First-principles data

Pt4Sr3Si2 (space group C2/m) by r²SCAN => Fermi-level density of states 0.35 per eV per atom